Crystal, Symmetry, System, Functional, Remark, Result
trigonal ordered K0.5Na0.5CuSe, "P-3m1, #164", "-3% equibiaxial strain in (0001), other strain components zero", LDA, -, strain energy 24.33 meV per atom; average in-plane stress (tensile positive) -6.828 GPa
B2 ScRu, "Pm-3m, #221", -, PBEsol+DMFT, -, largest persistent d-electron local moment in the paramagnet 0.100 Bohr magnetons; largest unscreened (instantaneous) d-shell local moment 1.424 Bohr magnetons; ratio of the quasiparticle effective mass to the band mass 1.112
rhombohedral ordered Pt3Te1.5Se0.5, "R3, #146", -, HSE06, -, formation enthalpy -0.34 eV atom⁻¹
Ba2AuAl2, R-3m, -, optB86b-vdW, doubtful: it includes the strain energy of another functional's geometry, formation enthalpy -0.39 eV atom⁻¹
tetragonal CaLa2Ru, "P4/mmm, #123", -, optB88-vdW, -, electronic DOS in a window of about ±0.2 eV centered on the Fermi energy 1.194 states/eV per atom
orthorhombic B3NP2, "Imm2, #44", "ε_[001] = +3.6%, uniaxial", GFN1-xTB (tight binding), -, "strain energy 13.15 meV per atom; σ (uniaxial, tension positive) 12.14 GPa"
trigonal ordered AlAs0.5Sb0.5, "P3m1, #156", +1% (0001) biaxial strain, MACE-MPA-0 (machine-learned potential), -, strain energy 1.879 meV per atom; average in-plane stress (tensile positive) 1.117 GPa
CuAu-I ordered InGaAs2, P-4m2, -, vdW-DF3-opt1, doubtful: it includes the strain energy of another functional's geometry, energy relative to the P3m1 phase -20.15 meV per atom